With r2SCAN+rVV10, we obtain for a surface Si atom (bonded to Si and 2 Ge, and to Ru of the adsorbate; 0.4 Å below the adsorbate-free surface's top heavy atom) beside intact adsorbed Ru(EtCp)2 on clean p(2×2)-reconstructed Si0.5Ge0.5(100) surface with asymmetric dimers (adsorbed at an areal density of 0.82/nm²) (remark: one random arrangement of the alloy; partly dissociated, with a bond stretched by over 18%) a d_Si-Si of 2.39 angstrom, a min. Si-Ge bond distance of 2.46 angstrom, a maximum Si–Ge bond length of 2.51 angstrom and a Si(surface)-Ru(adsorbate) bond distance of 2.45 angstrom.